First-principles data

- tetragonal Ni₅AlSe₂ in I4/mmm, atomically thin sheet, 1L: HSE06+D3(BJ) (remark: doubtful: it includes the strain energy of another functional's geometry) heat of formation -0.34 eV per atom
- orthorhombic Pd₂PtGe₂ in Cmc2₁: HSE (remark: doubtful: it includes the strain energy of another functional's geometry) heat of formation -0.57 eV per atom